Computed values

Formula & Symmetry & Method & Result \\
\hline
L12 Rh$_{3}$Sc & - & r²SCAN & nearest neighbours (Sc–Rh) 2.75 Å \\
YWN3 & R3c & r²SCAN & nearest neighbours (W–N) 1.87 Å; nearest neighbours (Y–N) 2.35 Å \\
RhCuSb6 & C2/m & r²SCAN+rVV10 & nearest neighbours (Rh–Sb) 2.63 Å; nearest neighbours (Cu–Sb) 2.64 Å \\
Ba6Pd2Zn & P-31m & r²SCAN & nearest neighbours (Ba–Pd) 3.18 Å; nearest neighbours (Ba–Zn) 3.45 Å \\
Cl$_{6}$NdPr & P$\bar{6}$, no. 174 & r²SCAN+rVV10 & nearest neighbours (Nd–Cl) 2.90 Å; nearest neighbours (Pr–Cl) 2.91 Å \\
BaMgAgGe2 & I-4m2 & r²SCAN & nearest neighbours (Ge–Ge) 2.55 Å; nearest neighbours (Ag–Ge) 2.76 Å; nearest neighbours (Mg–Ge) 2.76 Å; nearest neighbours (Ba–Ge) 3.48 Å \\
CuLi$_{5}$Te$_{3}$ & C2/c, no. 15 & r²SCAN & nearest neighbours (Cu–Te) 2.69 Å; nearest neighbours (Li–Te) 2.74 Å \\
AuSc$_{2}$Zn & Fm$\bar{3}$m, no. 225 & r²SCAN & nearest neighbours (Sc–Au) 2.91 Å; nearest neighbours (Sc–Zn) 2.91 Å \\
Ca2MnS3 & Pnma & r²SCAN & nearest neighbours (Mn–S) 2.37 Å; nearest neighbours (Ca–S) 2.82 Å \\
Hf$_{3}$P$_{4}$V$_{4}$ & Immm, no. 71 & r²SCAN & nearest neighbours (V–P) 2.35 Å; nearest neighbours (Hf–P) 2.63 Å \\
CuHg$_{2}$O$_{6}$Te & C2/m, no. 12 & r²SCAN & nearest neighbours (Te–O) 1.91 Å; nearest neighbours (Cu–O) 1.96 Å; nearest neighbours (Hg–O) 2.15 Å \\
Bi$_{5}$Sr$_{8}$Te & I$\bar{4}$, no. 82 & r²SCAN+rVV10 & nearest neighbours (Sr–Bi) 3.36 Å; nearest neighbours (Sr–Te) 3.37 Å \\
Au$_{2}$Pd$_{6}$Pt & C2/m, no. 12 & r²SCAN & nearest neighbours (Pd–Pd) 2.75 Å; nearest neighbours (Pd–Pt) 2.75 Å; nearest neighbours (Pd–Au) 2.80 Å \\
BaCrF$_{6}$Na & P312, no. 149 & r²SCAN+U & nearest neighbours (Cr–F) 1.92 Å; nearest neighbours (Na–F) 2.25 Å; nearest neighbours (Ba–F) 2.61 Å \\
Hf$_{3}$Te$_{8}$V & R$\bar{3}$m, no. 166 & r²SCAN+rVV10 & nearest neighbours (V–Te) 2.79 Å; nearest neighbours (Hf–Te) 2.86 Å \\
C10H16CuIN4Se2 & C2/c & r²SCAN+rVV10 & nearest neighbours (H–C) 1.08 Å; nearest neighbours (N–C) 1.35 Å; nearest neighbours (C–Se) 1.87 Å; nearest neighbours (Cu–Se) 2.31 Å; nearest neighbours (Cu–I) 2.55 Å \\
TlCu2TeSe & I4mm & r²SCAN & nearest neighbours (Cu–Se) 2.46 Å; nearest neighbours (Cu–Te) 2.61 Å; nearest neighbours (Tl–Se) 3.32 Å \\
RaAg6F12 & R-3m & r²SCAN & nearest neighbours (Ag–F) 2.15 Å; nearest neighbours (Ra–F) 2.82 Å \\
Mo5C2 & C2/c & r²SCAN & nearest neighbours (Mo–C) 2.10 Å \\
Co$_{2}$LaMn & Pmmn, no. 59 & r²SCAN & nearest neighbours (Co–Co) 2.42 Å; nearest neighbours (Mn–Co) 2.45 Å; nearest neighbours (La–Co) 2.81 Å \\
IO$_{4}$Tl & I4$_{1}$/a, no. 88 & r²SCAN & nearest neighbours (I–O) 1.78 Å; nearest neighbours (Tl–O) 2.85 Å \\
Mn2TiF8 & C2/m & r²SCAN+U & nearest neighbours (Ti–F) 1.85 Å; nearest neighbours (Mn–F) 2.09 Å \\
Ti11Ir4Zn9 & Cmmm & r²SCAN & nearest neighbours (Ti–Ir) 2.51 Å; nearest neighbours (Zn–Zn) 2.66 Å; nearest neighbours (Ir–Zn) 2.71 Å; nearest neighbours (Ti–Zn) 2.71 Å \\
MnMoZr & Imma, no. 74 & r²SCAN & nearest neighbours (Mo–Mo) 2.56 Å; nearest neighbours (Mo–Mn) 2.62 Å; nearest neighbours (Zr–Mn) 3.03 Å \\